| compound | space group | method | principal EFG component Vzz at the K site [×10²¹ V/m²] | electric field gradient asymmetry η at the potassium nucleus | absolute value of eQV_zz/h at the potassium nucleus [MHz] | highest K NQR frequency [MHz] | principal EFG component Vzz at the Mn site [×10²¹ V/m²] | electric field gradient asymmetry η at the manganese nucleus |
|---|---|---|---|---|---|---|---|---|
| KMnRhCl6 | P312, No. 149 | r2SCAN+U+rVV10 | -1.40 | 0.00 | 2.05 | 1.02 | 1.16 | 0.00 |